Within r²SCAN, InGaTe3 [C2/m] is found to have a lattice constant a of 18.33 Å, a lattice constant b of 4.303 Å, a lattice constant c of 8.323 Å, a density of 5.904 g/cm³, a mean distance to the nearest neighbour of 2.782 Å and a β of the conventional cell of 103.5 °.
Within GGA-PBEsol, Pd3AgCuIn [P-6m2] (at 2.5 GPa) is found to have a lattice constant a of 4.406 Å, a lattice constant c of 5.416 Å, a density of 11.04 g/cm³ and a mean distance to the nearest neighbour of 2.583 Å.
Within GGA-PBE, Mg₇V [I4/mmm] is found to have a lattice constant a of 6.280 Å, a lattice constant c of 8.714 Å, a density of 2.136 g/cm³, a mean distance to the nearest neighbour of 3.111 Å, a shortest distance from Mg to its first shell of neighbours of 3.111 Å and a longest distance from Mg to its first shell of neighbours of 3.140 Å.
Within GGA-PBEsol, ordered Hf₀.₂₅Ti₀.₇₅O₂ [Pm] is found to have a lattice constant a of 6.034 Å, a lattice constant b of 3.790 Å, a lattice constant c of 9.143 Å, a density of 3.575 g/cm³, a mean distance to the nearest neighbour of 1.855 Å and a β of the conventional cell of 90.78 °.